{"formula": "orthorhombic Ga2SrO4", "sg": "Ama2", "case": "(010) surface, Ga2O2 termination above O, from the bulk band edges", "xc": "r2SCAN", "electron affinity [eV]": 3.87}
{"formula": "Li4NpO5", "sg": "I4/m", "case": "(101) surface, ending in O over Li, O and Np, from the bulk band edges", "xc": "HSE06", "electron affinity [eV]": 2.46}
{"formula": "stibnite Sb2S3", "sg": "Pnma", "case": "(201) surface, ending in 2 Sb over 2 S, 2 S, S (out of SbS), Sb (out of SbS), Sb, half a plane of S and 2 S, from the bulk band edges", "xc": "HSE06", "electron affinity [eV]": 4.14}
{"formula": "monoclinic Mg(NO3)2·2H2O", "sg": "P21/c", "case": "(100) surface, O termination above H, from the bulk band edges", "xc": "r²SCAN+rVV10", "electron affinity [eV]": 3.39}
{"formula": "P2Se2O9", "sg": "Cc", "case": "(010) surface, ending in O (out of SeO2) over SeO (out of SeO2) and PO, from the bulk band edges", "xc": "r2SCAN", "electron affinity [eV]": 5.34}
{"formula": "tetragonal Al2GeSe", "sg": "I-42d", "case": "(101) surface, half a layer of Al termination above Se, from the bulk band edges", "xc": "HSE06", "electron affinity [eV]": 3.52}
{"formula": "monoclinic Co2O3H3Cl", "sg": "C2/m", "case": "(31-1) surface, Co2O4H4 termination above OHCl, from the bulk band edges", "xc": "HSE06", "electron affinity [eV]": 1.75}
{"formula": "orthorhombic VYO3", "sg": "Pnma", "case": "(100) surface, 2 O termination above Y, from the bulk band edges", "xc": "HSE06", "electron affinity [eV]": 2.58}
{"formula": "AgZn2InTe4", "sg": "I-42m", "case": "(110) surface, ending in AgInTe2 over Zn2Te2, from the bulk band edges", "xc": "r²SCAN+rVV10", "electron affinity [eV]": 4.11}
{"formula": "monoclinic MnP2O6", "sg": "C2/c", "case": "(100) surface, O termination above P, from the bulk band edges", "xc": "HSE06", "electron affinity [eV]": 2.62}
{"formula": "Mg3In2Se6", "sg": "R3", "case": "(11-20) surface, ending in Se (out of Mg2Se2) over Mg (out of MgSe) and In2Se3, from the bulk band edges", "xc": "HSE06", "electron affinity [eV]": 4.28}
{"formula": "tetragonal MoLa3N5", "sg": "I4/mcm", "case": "(101) surface, half a layer of N termination above La, from the bulk band edges", "xc": "HSE06", "electron affinity [eV]": 2.72}